First-principles data

r2SCAN gives a Ga atom (bonded to 4 O; 3.15 Å from the defect) at interstitial H (charge -1; as H on metal; nearest metals Zn at 1.6 Å, Zn at 2.0 Å, In at 2.7 Å, Ga at 2.8 Å and Zn at 3.1 Å) in amorphous InGaZnO4 (cooled at 270 K/ps) (remark: not checked against measurements; a learned potential made the glass; usually not the lowest form at this charge; includes a lasting rearrangement of the glass; without the cell's charged background, about 0.2 eV higher per unit of positive charge; with the core hole its sign may differ) an initial-state Ga 1s binding-energy shift (relative to its element's mean in the defect-free film) of -0.25 eV and an initial-state Ga 1s binding-energy shift (relative to the same atom without the defect) of -0.02 eV.
r2SCAN gives a vacancy of Ti in amorphous Ru50Ti50 (mean over sites) (remark: not checked against measurements; a learned potential made the glass; only 1 site gave a value; sites were chosen for an easy hop of the host's atom) a barrier for a neighbouring Ti atom to hop in of 1.02 eV.
HSE06 on r²SCAN geometries gives heavily aluminum-doped 3C-SiC (F-43m) with 1.56% silicon-site substitution (7.6×10²⁰ cm⁻³) (periodic neutral impurities, r2SCAN lattice of the undoped host, spin-orbit coupling neglected) (remark: not checked against measurements) a shift on doping of the lowest level into which the valence band edge splits of -0.348 eV, a spectral weight of the lowest level into which the valence band edge splits of 10 %, a shift on doping of the second-lowest level into which the valence band edge splits of 0.100 eV and a spectral weight of the second-lowest level into which the valence band edge splits of 89 %.
PBEsol gives TiO2 with a rutile-type crystal structure ((110) film strained 25% of the way to the lattice of SnO2, space group Ima2, the ideal rutile cell's axes a ≤ b, single domain at 0 K and fixed strain) (remark: the same calculation in r2SCAN+rVV10 missed its lab check; functionals disagree on whether it's polar; the cell is polar, so this may be a frozen ferroelectric's response; undoped rutile TiO2 comes out much too soft) a mean static permittivity of 368, a static permittivity normal to the film of 123, a static permittivity along a of 184, a static permittivity along b of 184 and a static permittivity along c of 740.
r²SCAN+rVV10 gives the band of the O-H stretch of weakly hydrogen-bonded OH bonded to Hf and Si (one mode per cell) at the reacting site after the step O-HfCl3* + N2H4 → O-HfCl2(NHNH2)* + HCl (earlier: HfCl4 binds at O-H and loses Cl as HCl) on (101) surface of α-cristobalite SiO2 with 4.9 Q³ silanols/nm² (slab model with a cell area of 1.6 nm²) (remark: such values missed their lab check in r2SCAN+rVV10; the product may have lower forms; rough for a hydrogen-bonded group) an anharmonic wavenumber (Morse estimate) of 3425 cm-1.
r²SCAN with semicore states gives an O atom (bonded to 2 In and 1 Zn at 1.87 to 2.08 Å) in amorphous mixed oxide of indium, gallium and zinc in the atomic proportions 4:2:3 (melt-quench model no. 2, without defects) (remark: such values missed their lab check; a learned potential made the glass) a quadrupole coupling C_Q of ¹⁷O of 4.74 MHz.
RPBE//rev-vdW-DF2 gives the elementary step CH3NCH2* → CH2NCH2* + H* at the N/Ti-terminated (100) surface of TiN (remark: not checked against measurements) a reaction energy (each species adsorbed separately) of 0.89 eV.
transition-state theory on r²SCAN-D4//PBE0-D3(BJ) predicts that the gas-phase reaction Mo(EtCp)(CO)2(NO) + H2 → MoH(CO)2(NO) + EtCpH (remark: not checked against measurements; the saddle lies below the separated products; oxidative addition wasn't searched) has a log10 of the rate per molecule in s⁻¹ under 100 Pa of the co-reactant (200 °C) of -23.2, a log10 of the rate per molecule in s⁻¹ under 100 Pa of the co-reactant (300 °C) of -17.3 and a log10 of the rate per molecule in s⁻¹ under 100 Pa of the co-reactant (400 °C) of -13.3.